Computed values

r²SCAN+rVV10 with HSE06 band edges run on rhombohedral Ge4As2Te7(0001)/rhombohedral ScCl3(0001) heterojunction finished: hole barrier from Ge4As2Te7 into ScCl3 = 4.36 eV, electron barrier from ScCl3 into Ge4As2Te7 = -0.629 eV